According to DFT (r2SCAN), Sc$_8$Rb$_3$S$_{12}$ in P$\bar{3}$m1, no. 164 has a magnetization M of 0.00 μ_B/atom.